Within DD-RSH-CAM, C substituting for O (C_O) in ordered Mg0.5Zn0.5O (Pmc2_1) (ordered alloy structure, 2a position with a local environment of 2 Mg and 2 Zn, site–neighbour distances averaging 1.98 Å) is found to have a distance from the C atom to its nearest neighbour, O (charge +2) of 1.27 Å, a displacement of the C atom from the lattice site (charge +2) of 2.40 Å, a distance from the C atom to its nearest neighbour, Zn (charge 0) of 2.02 Å, a displacement of the C atom from the lattice site (charge 0) of 0.15 Å, a distance from the C atom to its nearest neighbour, Zn (charge -1) of 1.97 Å and a displacement of the C atom from the lattice site (charge -1) of 0.10 Å.